| compound | space group | theory | surface energy [J/m²] |
|---|---|---|---|
| La2RuRh4B4(011) surface | Fmmm, orthorhombic | r2SCAN | 1.94 |